First-principles data

GGA-PBEsol run on potassium tetrachloropalladate [P4/mmm, no. 123], Na_K defect, 1 out of 8 (remark: doubtful: it includes the strain energy of another functional's geometry) finished: substitution energy = 0.6 eV
PET-OMAD-S+D3(BJ) (machine-learned potential) run on ordered InP0.5Sb0.5 [P-4m2, no. 115], Si_Sb defect, 1 out of 8 finished: substitution energy = 0.8 eV
GGA-PBE run on β-silicon nitride, S_N defect (site 1 of 2), 1 out of 16 (remark: doubtful) finished: substitution energy = 5.5 eV
LDA run on VSnS4 [P2/m, no. 10], Sb_Sn defect, 1 out of 4 (remark: not the ground state; doubtful: it includes the strain energy of another functional's geometry) finished: substitution energy = 0.3 eV